DFT results

* (1 1 0) PdAsSe surface [P2₁3, no. 198], film thickness 12.9 Å: PET-MAD-S 1.6 (machine-learned potential) surface energy 0.78 J/m2
* alpha-Zr [P63/mmc], (11-20) surface, 9.6 Å film: DFT (PBEsol) surface energy 1.84 J/m2; vs expt.: Zr (α (hcp), P63/mmc): mean surface energy = 1.9 J/m²